Q: What does r2SCAN+rVV10 give for C$_{19}$H$_{13}$ClF$_2$N$_2$O$_2$ in P$\bar{1}$?
A: The Bader partial charge averaged over C sites is 0.27 e, the Bader partial charge averaged over H sites is 0.12 e, the Bader partial charge averaged over O sites is -1.19 e, the Bader partial charge averaged over N sites is -1.33 e, the Bader partial charge averaged over Cl sites is -0.21 e and the Bader partial charge averaged over F sites is -0.69 e.

Q: What does r²SCAN give for Pd$_3$Zr$_2$ in I4/mmm?
A: The Bader partial charge averaged over Zr sites is 1.69 e and the Bader partial charge averaged over Pd sites is -1.13 e.

Q: What does r²SCAN give for VCrMn2 in P4/mmm?
A: The Bader partial charge averaged over V sites is 0.57 e, the Bader partial charge averaged over Cr sites is 0.12 e and the Bader partial charge averaged over Mn sites is -0.34 e.

Q: What does r²SCAN give for ZnZr$_2$Sc$_2$ in I4/mmm?
A: The Bader partial charge averaged over Sc sites is 1.23 e, the Bader partial charge averaged over Zr sites is -0.47 e and the Bader partial charge averaged over Zn sites is -1.50 e.

Task: estimate the r2SCAN+rVV10 result for ZnCdTeSe in P3m1.
Answer: Bader partial charge averaged over Cd sites 0.62 e, Bader partial charge averaged over Zn sites 0.80 e, Bader partial charge averaged over Te sites -0.60 e and Bader partial charge averaged over Se sites -0.82 e

Q: What does r²SCAN give for BiPd$_9$Mn$_2$ in P4/mmm?
A: The Bader partial charge averaged over Mn sites is 0.97 e, the Bader partial charge averaged over Pd sites is -0.29 e and the Bader partial charge averaged over Bi sites is 0.71 e.

Task: estimate the r²SCAN result for CuZr$_3$S in Cmcm.
Answer: Bader partial charge averaged over Zr sites 1.21 e, Bader partial charge averaged over Cu sites -1.80 e and Bader partial charge averaged over S sites -1.84 e

Q: What does r2SCAN+rVV10 give for SnZrTe$_4$ in Cmc2$_1$?
A: The Bader partial charge averaged over Zr sites is 1.68 e, the Bader partial charge averaged over Sn sites is 0.52 e and the Bader partial charge averaged over Te sites is -0.55 e.

Q: What does r²SCAN give for bismuth orthoborate (BiBO$_3$) in P2$_1$/c?
A: The Bader partial charge averaged over Bi sites is 2.05 e, the Bader partial charge averaged over B sites is 2.41 e and the Bader partial charge averaged over O sites is -1.49 e.

Q: What does r2SCAN+rVV10 give for K3YSb2Te6 in C2/m?
A: The Bader partial charge averaged over K sites is 0.78 e, the Bader partial charge averaged over Y sites is 1.87 e, the Bader partial charge averaged over Sb sites is 0.75 e and the Bader partial charge averaged over Te sites is -0.95 e.

Q: What does r²SCAN give for Pd$_6$FeNb in P4/mmm?
A: The Bader partial charge averaged over Nb sites is 1.54 e, the Bader partial charge averaged over Fe sites is 0.79 e and the Bader partial charge averaged over Pd sites is -0.39 e.

Q: What does r²SCAN give for V$_2$Ti$_2$AlS$_8$ in Imm2?
A: The Bader partial charge averaged over Al sites is 2.33 e, the Bader partial charge averaged over Ti sites is 1.82 e, the Bader partial charge averaged over V sites is 1.49 e and the Bader partial charge averaged over S sites is -1.12 e.

Q: What does r²SCAN give for GaCu$_6$Si in P$\bar{6}$m2?
A: The Bader partial charge averaged over Cu sites is -0.04 e, the Bader partial charge averaged over Ga sites is 0.24 e and the Bader partial charge averaged over Si sites is 0.01 e.

Task: estimate the r²SCAN result for PdY$_3$Ge$_3$ in C2/m.
Answer: Bader partial charge averaged over Y sites 1.60 e, Bader partial charge averaged over Pd sites -0.97 e and Bader partial charge averaged over Ge sites -1.28 e

Task: estimate the r²SCAN result for GaRh$_4$MgSc$_2$ in R$\bar{3}$m.
Answer: Bader partial charge averaged over Sc sites 1.58 e, Bader partial charge averaged over Mg sites 1.57 e, Bader partial charge averaged over Rh sites -1.27 e and Bader partial charge averaged over Ga sites 0.34 e

Task: estimate the r2SCAN+rVV10 result for C10H20N4O6 in P21/c.
Answer: Bader partial charge averaged over C sites 0.86 e, Bader partial charge averaged over H sites 0.21 e, Bader partial charge averaged over O sites -1.26 e and Bader partial charge averaged over N sites -1.30 e